Simulation summary

PtSSe in P2/m, monoclinic
functional: rev-vdW-DF2
energy of mixing from PtS2 and PtSe2 in the R-3m structure: 3.863 meV/atom